Q: What does PET-OMAD-S (machine-learned potential) give for hexagonal CdZn$_2$O$_3$ (P6$_3$mc) (+2.4% uniaxial deformation along [0001]) (remark: without LO-TO splitting)?
A: The highest optical phonon frequency at Γ is 564 cm⁻¹.

Task: estimate the DFT-PBE result for VN (P63mc) (+1% biaxial strain in the (0001) plane).
Answer: ε$_{zz}$ (z normal to the (0001) plane) -0.817 %

Task: estimate the DFT-PBEsol result for Al4Sb3P (P-43m) (+2% uniaxial strain along [111]) (remark: doubtful).
Answer: static dielectric constant κ 13.3

Task: estimate the DFT-PBE result for tetragonal ordered Cd$_{0.5}$Zn$_{0.5}$S (P$\bar{4}$m2) (pressure: 4.5 GPa) (remark: without LO-TO splitting).
Answer: highest optical phonon frequency at Γ 317 cm⁻¹

Q: What does RPBE give for trigonal TaNbC (P3m1) (under biaxial strain of +4.5% in the (10$\bar{1}$0) plane, other dimensions fixed) (remark: doubtful: the k-mesh, or the interpolation on it, may be too coarse)?
A: The density of electronic states g(E) within roughly 0.2 eV on either side of the Fermi level is 0.271 states/eV per atom.

Q: What does PBE0@PBE give for SnPtS4 (P2/m) (-1% biaxial strain in the (100) plane)?
A: The calculated VBM–CBM gap is 2.08 eV.

Q: What does DFT (LDA) give for rhombohedral ordered In$_{0.75}$Ga$_{0.25}$H$_3$ (R$\bar{3}$m)?
A: The atomic volume is 15.2 Å3/atom.

Task: estimate the AM05 result for HfZr3N4 (R-3m) (-2.25% uniaxial strain along [0001], other dimensions held).
Answer: density of electronic states g(E) within roughly 0.2 eV on either side of the Fermi level 0.285 states/eV per atom

Task: estimate the DFT-PBE result for trigonal InBNP (P3m1) (pressure: 5 GPa).
Answer: second-order elastic constant C$_{44}$ 45.57 GPa

Q: What does DFT-PBEsol give for tetragonal ordered Hf$_{0.5}$Zr$_{0.25}$Ti$_{0.25}$O$_2$ (I$\bar{4}$2m) (-1% uniaxial deformation along [110])?
A: The hole effective mass (harmonic mean over directions) is 1.558 mₑ, the E$_{strain}$ is -0.191 meV/atom and the longitudinal stress in uniaxial tension (+) or compression (−) is 0.438 GPa.

Q: What does HSE06@PBE give for hexagonal InAl$_2$N$_3$ (P6$_3$mc)?
A: The calculated VBM–CBM gap is 2.44 eV.

Task: estimate the DFT-PBE result for orthorhombic PbSiGe$_2$ (Pmm2) (+1.6% uniaxial deformation along [100]).
Answer: atomic volume 27.7 Å3/atom